DFT results

r²SCAN+rVV10 predicts that the etch step (*Si)SiH2Cl + HF(g) → *SiH + SiH2ClF(g) (HF breaking the last Si-Si back bond) on Si(111), with one H on each top Si atom (1.15 nm² cell) has a ΔE_ZPE for the barrier measured from the adsorbed state of -0.10 eV, a difference in zero-point vibrational energy between the transition state and the separated reactants of -0.05 eV, a ΔZPE of adsorption before reaction of 0.05 eV and a difference in zero-point vibrational energy between the separated products and the separated reactants of 0.02 eV.